C10H10N4O (No. 9); r2SCAN+rVV10; mean Bader basin volume (C) 10.1 Å³; mean Bader basin volume (H) 5.6 Å³; mean Bader basin volume (O) 15.2 Å³; mean Bader basin volume (N) 14.3 Å³
Cu3AsO4 (I-42m); r²SCAN; mean Bader basin volume (Cu) 13.0 Å³; mean Bader basin volume (As) 8.1 Å³; mean Bader basin volume (O) 12.2 Å³